DFT results

## C18H18N6O12 (P-1)
r2SCAN+rVV10 results
mean Bader charge (C): 0.33 e
mean Bader charge (H): 0.21 e
mean Bader charge (O): -0.75 e
mean Bader charge (N): -0.13 e

## monoclinic Ba₇Pd₄Au (Cm, monoclinic)
r2SCAN results
mean Bader basin volume (Ba): 33.5 Å³
mean Bader basin volume (Pd): 43.0 Å³
mean Bader basin volume (Au): 44.6 Å³